Simulation summary

Q: What does DFT-r2SCAN give for CuO6TeZn2 (P21/c)?
A: The bulk modulus B is 142 GPa.